Within B3LYP-D4/C-PCM with 12 explicit outer waters, aqueous [WO(OH)(H2O)4]²⁺ (octahedral, doublet) is found to have a mean bond length from W to oxo of 1.715 Å, a mean bond length from W to hydroxide of 1.938 Å, a mean bond length from W to water of 2.135 Å, a mean number of hydrogen bonds donated to the outer waters of 8.3 and a mean number of hydrogen bonds accepted from the outer waters of 1.7.